BiSc2Se [C2/m, monoclinic]
functional: r2SCAN
Θ_D (elastic): 299.2 K

Au7Cu2 [P-62m], (10-10) surface, 6.7 Å film
functional: vdW-DF-cx
remark: doubtful
vacuum work function: 5.30 eV